Computed values

r2SCAN+rVV10 run on V5Mn4Cu (P4/mmm), at 9 GPa finished: computed band gap = 0.00 eV
LDA+U run on VSe (#63), -1.5% strain applied along the [010] axis finished: net magnetic moment = 0.00 μB/atom
PBEsol run on AlZnAgSe3 (#8), Cm configuration, 57% heteroatomic pairs finished: highest zone-centre vibration of the computed cell = 372.3 cm⁻¹, energy relative to the Cm order with 71% unlike pairs = 10.32 meV/atom
PBEsol run on AlRu2Ti3 (#123) finished: bulk modulus = 179 GPa
r2SCAN run on PbSn3Li2Te6 (#12), in the unit cell of Li2Sn3GeTe6 finished: density of states within about 0.4 eV of the Fermi level = 0.325 states/eV per atom
HSE06 run on Sn4Pt (#68), -0.5% strain applied along the [100] axis finished: density of states within about 0.2 eV of the Fermi level = 0.241 states/eV per atom, energy relative to the unstrained cell = 0.206 meV/atom, uniaxial stress, positive in tension = -0.616 GPa
r2SCAN+rVV10 run on Sn8PdAgNi4 (#12), -2% equibiaxial strain in (001) finished: density of states within about 0.4 eV of the Fermi level = 0.316 states/eV per atom, energy relative to the unstrained cell = 8.959 meV/atom, mean in-plane stress, positive in tension = -3.754 GPa
r2SCAN run on Sn3In3Au4 (#13) finished: volume = 24.0 Å³/atom
PBEsol run on Sr2CaBi2 (Cmc21), +2% biaxial strain in the (001) plane finished: volume = 36.8 Å³/atom
HSE06 run on Ni2Ti2SiGe (#11), at a pressure of 4 GPa finished: computed band gap = 0.00 eV
PBEsol run on Sn2Co4Cr3 (#164) (remark: not the ground state) finished: density of states within about 0.2 eV of the Fermi level = 0.999 states/eV per atom, spin polarisation near the Fermi level = 32.36 %, largest spin moment on one atom = 2.474 μB
PBEsol run on wurtzite ZnO, -1.2% equibiaxial strain in (10-10) finished: hole mass (harmonic mean over directions) = 0.436 m_e, energy relative to the unstrained cell = 2.385 meV/atom, mean in-plane stress, positive in tension = -2.147 GPa; vs experiment: unstrained ZnO (wurtzite, P63mc): hole mass = 0.59 m_e